DFT results

Crystal	Space group	Case	Method	Result
SrZrO₃	I4/mcm, No. 140	cell parameters taken from SrRuO₃	DFT (PBE)	mean nearest-neighbour (NN) spacing 2.112 Å; average nearest-neighbor distance at the 6-coordinate Zr site 2.028 Å
GaBP₂	P3m1, No. 156	uniaxially strained by +2% along [0001], zero transverse strain	DFT (PBE)	mean nearest-neighbour (NN) spacing 2.107 Å; minimum first-shell coordination distance d_min of P 2.008 Å; maximum first-shell P–neighbour separation r_max 2.406 Å
TaNbW₂	P2/m, No. 10	uniaxially strained by -3% along [100], zero transverse strain	DFT (PBEsol)	mean nearest-neighbour (NN) spacing 2.696 Å; minimum first-shell coordination distance d_min of Ta 2.696 Å; maximum first-shell Ta–neighbour separation r_max 2.768 Å
Co₅Rh	Pmm2, No. 25	cell parameters taken from Ru₅Rh	DFT (PBE)	mean nearest-neighbour (NN) spacing 2.634 Å; average nearest-neighbor distance at the 12-coordinate Co site 2.689 Å
Sc₃In₂Ga₃	P-6m2, No. 187	uniaxially strained by +2% along [0001], zero transverse strain	DFT-LDA	mean nearest-neighbour (NN) spacing 2.884 Å; minimum first-shell coordination distance d_min of In 2.979 Å; maximum first-shell In–neighbour separation r_max 3.162 Å
Sr2TiNbO6	P4/mmm	+2.4% biaxial strain in the (110) plane, other dimensions held	DFT (PBEsol)	mean nearest-neighbour (NN) spacing 2.167 Å; minimum first-shell coordination distance d_min of Ti 1.969 Å; maximum first-shell Ti–neighbour separation r_max 2.033 Å
TaMo₃S₇Te	Cm, No. 8	ε_biax = -1.5% in the (100) plane, all other strains zero	r²SCAN+D3(BJ)	mean nearest-neighbour (NN) spacing 2.426 Å; minimum first-shell coordination distance d_min of S 2.386 Å; maximum first-shell S–neighbour separation r_max 2.443 Å
K₂Sn₂CS	P3m1, No. 156	[1-100], [0001] shear strain component = +2.25%	DFT (PBE)	mean nearest-neighbour (NN) spacing 2.679 Å; minimum first-shell coordination distance d_min of C 2.281 Å; maximum first-shell C–neighbour separation r_max 2.283 Å
ZrSn3S4Se4	P3m1	+2.4% biaxial strain in the (0001) plane, other dimensions held	PBE+D3(BJ)	mean nearest-neighbour (NN) spacing 2.660 Å; minimum first-shell coordination distance d_min of S 2.622 Å; maximum first-shell S–neighbour separation r_max 2.630 Å
β-Co	-	uniaxially strained by -1.5% along [110], zero transverse strain	DFT (PBEsol)	mean nearest-neighbour (NN) spacing 2.411 Å; minimum first-shell coordination distance d_min of Co 2.411 Å; maximum first-shell Co–neighbour separation r_max 2.448 Å
TiNbMo2	Imm2	+2.4% biaxial strain in the (001) plane, other dimensions held	DFT (PBEsol)	mean nearest-neighbour (NN) spacing 2.727 Å; minimum first-shell coordination distance d_min of Ti 2.784 Å; maximum first-shell Ti–neighbour separation r_max 3.232 Å
HfZrTiSe₆	-	sheet, isotropic in-plane strain of -2.4%	DFT (PBE)	mean nearest-neighbour (NN) spacing 2.612 Å; distance between the outermost atomic planes 3.301 Å; minimum first-shell coordination distance d_min of Hf 2.639 Å; maximum first-shell Hf–neighbour separation r_max 2.682 Å
CaCN₂	R-3m, No. 166	[0001], [1-100] shear strain component = +3%	DFT (PBE)	mean nearest-neighbour (NN) spacing 1.548 Å; minimum first-shell coordination distance d_min of Ca 2.482 Å; maximum first-shell Ca–neighbour separation r_max 2.483 Å
CSi₇	R3, No. 146	uniaxially strained by -1.5% along [11-20], zero transverse strain	DFT (PBEsol)	mean nearest-neighbour (NN) spacing 2.069 Å; minimum first-shell coordination distance d_min of Si 1.901 Å; maximum first-shell Si–neighbour separation r_max 2.361 Å
Pd₂Si	P6₃/mmc, No. 194	cell parameters taken from Ni₂Si	DFT-LDA	mean nearest-neighbour (NN) spacing 2.291 Å; mean first-shell distance ⟨R⟩ for the Pd site 2.478 Å
Pd₂CoNi	P3m1, No. 156	cell parameters taken from Fe₂CoNi	DFT (PBEsol)	mean nearest-neighbour (NN) spacing 2.309 Å; average nearest-neighbor distance at the 12-coordinate Pd site 2.461 Å